DFT (PBEsol) gives Hf3Zn2CdGa6 (C2/m, No. 12) an atomic volume of 16.5 Å^3/atom. SevenNet-l3i5 (machine-learned potential) gives Rh3PdGa2 (P2/m, No. 10) a bulk modulus of 183 GPa. SCAN gives RbAgS (P6_3/mmc, No. 194) a reciprocal of the direction-averaged inverse hole effective mass of 0.232 m₀. BEEF-vdW gives Sc2ZrGaC (P4/mmm) an atomic volume of 18.0 Å^3/atom. PET-OMat-S (machine-learned potential) gives Ge5Si3 (P-43m) a wavenumber of the lowest-lying optical phonon at the Brillouin zone centre (negative if imaginary) of 89.32 cm⁻¹. r2SCAN meta-GGA gives Mn2CoGe (F-43m, No. 216) (+1.5% strain along the [001] axis, no transverse cell relaxation) (remark: without LO-TO splitting) an ω_max(Γ) of 267 cm⁻¹. PET-OMat-S (machine-learned potential) predicts that La2Mn2O3S2 (I4/mmm, No. 139) (remark: not the ground state; without LO-TO splitting) has an ω_max(Γ) of 504 cm⁻¹. DFT (PBEsol) gives CdMg3O4 (P-4m2) a me* of 0.30 m₀. r2SCAN meta-GGA gives tetragonal yttrium niobate (uniaxial strain ∥ [001]: -0.75%) a wavenumber of the lowest-lying optical phonon at the Brillouin zone centre (negative if imaginary) of 112.1 cm⁻¹, a mean clamped-ion dielectric constant of 4.437, a zero-frequency electronic refractive index (directional average) of 2.106 and an optical anisotropy Δn (ne − no) of -0.067. DFT (PBEsol) predicts that LiLa2AuO2S2 (P-4m2, No. 115) has an atomic volume of 17.4 Å^3/atom. r2SCAN meta-GGA predicts that ordered AlAs0.2Sb0.8 (I-4, No. 82) (1.5 GPa) has an a-axis lattice constant of 9.534 Å, a cell length c of 6.032 Å, a calculated density of 4.221 g/cm³, an average nearest-neighbor distance of 2.555 Å, a shortest Sb–neighbor distance in the first coordination shell of 2.644 Å and a maximum distance from Sb to its first-shell neighbors of 2.657 Å. SCAN+rVV10 gives Hf2NbAs (P4/mmm, No. 123) an atomic volume of 18.3 Å^3/atom.